DFT results

Compound & Case & Method & Remark & Result \\
\hline
non-crystalline SiO$_2$ with 4.1 surface OH groups per square nanometer & reaction O-H* + MoO2Cl2 → O-MoO2Cl* + HCl at a full inhibitor layer of (dimethylamino)dimethyl(3,3,3-trifluoropropyl)silane (bound by SiMe2(C2H4CF3)(NMe2) + H* → SiC5H10F3* + C2H7N; 2.1 per nm²), 1.45 nm² supercell & ωB97M-V//r2SCAN+rVV10 & not checked against measurements; an unconfirmed saddle; one patch of a glass that a learned potential made; the slab has a lower form & E$_{TS}$ − E(separated reactants) 0.30 eV; activation barrier from the adsorbed state 0.84 eV \\
clean Cu(111) surface & reaction HfCp2Me2 → HfC11H13* + CH3* (HfCp2Me2 = bis(cyclopentadienyl)dimethylhafnium) at a full inhibitor layer of 3-hexyne (bound by hexyne → C6H9* + ½ H2; 2.7 per nm²), 1.48 nm² supercell & rev-vdW-DF2//r2SCAN+rVV10 & not checked against measurements; a higher saddle may lie on the way; a surface atom is drawn up, over an unknown barrier; an unconfirmed saddle & E$_{TS}$ − E(separated reactants) 3.25 eV; activation barrier from the adsorbed state 3.76 eV; ΔE‡ shift of the TS level by the inhibitor (inhibited − uninhibited, best site on each) 3.20 eV \\
non-crystalline Al$_2$O$_3$ with 7.2 surface OH groups per square nanometer & reaction O-H* + Hf(NMe2)4 → O-Hf(NMe2)3* + HNMe2 (Hf(NMe2)4 = tetrakis(dimethylamido)hafnium) at a full inhibitor layer of bis(dimethylamino)dimethylsilane (bound by SiMe2(NMe2)2 + H* → SiC4H12N* + C2H7N; 1.8 per nm²), 1.11 nm² supercell & ωB97M-V//r2SCAN+rVV10 & not checked against measurements; one patch of a glass that a learned potential made; the slab has a lower form; the top may be a constrained point on the way into the layer & E$_{TS}$ − E(separated reactants) -0.46 eV \\
Si$_{0.5}$Ge$_{0.5}$(100) surface with each dimer's Si bearing OH and its Ge bearing H, on alternate sides of the dimer row & reaction O-H* + MoCl5 → O-MoCl4* + HCl at a full inhibitor layer of (dimethylamino)trimethylsilane (bound by SiMe3(NMe2) + H* → SiC3H9* + C2H7N; 3.3 per nm²), less one molecule per cell,, 1.22 nm² supercell & rev-vdW-DF2//r2SCAN+rVV10 & not checked against measurements; an electron may have moved between the precursor and the surface; one random arrangement of the alloy & E$_{TS}$ − E(separated reactants) -0.04 eV; activation barrier from the adsorbed state 0.96 eV; ΔE‡ shift of the TS level by the inhibitor (inhibited − uninhibited, best site on each) 0.76 eV \\
clean W(110) surface & reaction Ta(NtBu)(NMe2)3 → C10H26N4Ta* + H* (by C-H scission; Ta(NtBu)(NMe2)3 = (tert-butylimido)tris(dimethylamido)tantalum) at a full inhibitor layer of butanethiol (bound by BuSH → C4H9S* + ½ H2; 6.1 per nm²), 1.48 nm² supercell & r2SCAN+rVV10 & not checked against measurements; from a constrained structure, not a true saddle & E$_{TS}$ − E(separated reactants) 6.09 eV; activation barrier from the adsorbed state 6.68 eV; ΔE‡ shift of the TS level by the inhibitor (inhibited − uninhibited, best site on each) 10.12 eV \\
bare Pt(111) & reaction Ru(EtCp)(NC4H4) → Ru(EtCp)* + NC4H4* (Ru(EtCp)(NC4H4) = (ethylcyclopentadienyl)(pyrrolyl)ruthenium), 1.07 nm² cell & r2SCAN+rVV10 & this method missed its lab check on barriers; its electronic state is in doubt & E$_{TS}$ − E(separated reactants) -1.68 eV \\
aminated (001) facet of monoclinic HfO$_2$ with bridge sites occupied by NH$_2$ at 3.8 groups/nm² and OH at 3.8 groups/nm² & reaction MoF6 → MoF5* + F*, 1.06 nm² supercell & HSE06-D3(BJ)//r2SCAN+rVV10 & r2SCAN+rVV10 missed its lab check on barriers; other bonds change too; the slab has a lower form & E$_{TS}$ − E(separated reactants) -1.08 eV \\
clean TiN(100) surface & reaction [C4H7O]* + Mo(PhEt)2 → [C4H7O]Mo(PhEt)* + PhEt (Mo(PhEt)2 = bis(ethylbenzene)molybdenum) at a full inhibitor layer of butanal (bound by butanal → C4H7O* + ½ H2; 5.6 per nm²), less one molecule per cell,, 1.78 nm² supercell & rev-vdW-DF2//r2SCAN+rVV10 & not checked against measurements; from a constrained structure, not a true saddle; the true top may be higher & E$_{TS}$ − E(separated reactants) 0.80 eV \\
clean Ru(0001) surface & reaction Ru(EtCp)2 → C14H17Ru* + H* (by C-H scission; Ru(EtCp)2 = bis(ethylcyclopentadienyl)ruthenium) at a full inhibitor layer of (3-aminopropyl)triethoxysilane (bound by APTES → SiC9H22NO3* + ½ H2; 1.3 per nm²), less one molecule per cell,, 1.57 nm² supercell & optB88-vdW//r2SCAN+rVV10 & not checked against measurements; a higher saddle may lie on the way & E$_{TS}$ − E(separated reactants) -1.10 eV; activation barrier from the adsorbed state 0.33 eV; ΔE‡ shift of the TS level by the inhibitor (inhibited − uninhibited, best site on each) 0.58 eV \\
amorphous MoO3 with 4.1 OH per nm² (a model of molybdenum's native oxide) & reaction O-H* + Ru(EtCp)2 → O-Ru(EtCp)* + EtCpH (Ru(EtCp)2 = bis(ethylcyclopentadienyl)ruthenium) at a full inhibitor layer of ethanol (bound by EtOH + OH* → C2H5O* + H2O; 3.4 per nm²), less one molecule per cell,, 1.46 nm² cell & optB88-vdW//r2SCAN+rVV10 & not checked against measurements; from a constrained structure, not a true saddle; one patch of a glass that a learned potential made & E$_{TS}$ − E(separated reactants) 0.14 eV; ΔE‡ shift of the TS level by the inhibitor (inhibited − uninhibited, best site on each) 0.50 eV \\
clean Mo(110) surface & reaction MoF6 → MoF4* + F* + F* at a full inhibitor layer of aniline (bound by aniline → C6H6N* + ½ H2; 2.6 per nm²), less one molecule per cell,, 1.54 nm² supercell & r2SCAN+rVV10 & not checked against measurements; from a constrained structure, not a true saddle & E$_{TS}$ − E(separated reactants) -4.44 eV \\
amorphous InGaZnO4 with 6.9 OH per nm² & reaction O-H* + Hf(NEtMe)4 → O-Hf(NEtMe)3* + HNEtMe (Hf(NEtMe)4 = tetrakis(ethylmethylamido)hafnium), 2.33 nm² cell & rev-vdW-DF2//r2SCAN+rVV10 & r2SCAN+rVV10 missed its lab check on barriers; one patch of a glass that a learned potential made; other bonds change too; the slab has a lower form & E$_{TS}$ − E(separated reactants) -2.18 eV \\